Simulation summary

1. Nb$_{3}$CN$_{2}$ in Amm2, No. 38, neutral vacant C site (VC), supercell size: 30 atoms: DFT-r2SCAN electronic DOS in a window of about ±0.4 eV centered on the Fermi energy 0.330 states/eV per atom
2. Sc$_{2}$AlGaO$_{6}$ in Cm, No. 8: SevenNet-l3i5 (machine-learned potential) K$_{0}$ 149 GPa